Calculated properties

Compound, Case, Functional, Remark, Result
N vacancy near the interface of SiO2 on Si3N4 (model 2), "2.2 Å into the amorphous Si3N4 from interface 2, at a site bonded to 3 Si", DFT-HSE06, one site in one model; a metastable level; the glass itself may hold the carrier; not converged with the cell's size; this method missed its lab check, "+2/+1 CTL referenced to the VBM of amorphous Si₃N₄ 0.36 eV; separation between the amorphous Si₃N₄ conduction-band edge and the +2/+1 trap level, E_C − E_t 4.08 eV; +2/+1 CTL referenced to the VBM of amorphous SiO₂ 2.98 eV; separation between the amorphous SiO₂ conduction-band edge and the +2/+1 trap level, E_C − E_t 4.50 eV"
"H_i near the Si₃N₄/GaN interface, both polar faces of GaN", "4.9 Å into the GaN from interface 2, the N face, (000-1), of GaN against Si3N4, bonded to 1 N at charge +1, bonded to 3 Ga at charge -1", DFT-HSE06, one site in one model; one charge is only metastable; this method missed its lab check, "+1/-1 CTL referenced to the VBM of amorphous Si₃N₄ 2.98 eV; separation between the amorphous Si₃N₄ conduction-band edge and the +1/-1 trap level, E_C − E_t 1.46 eV"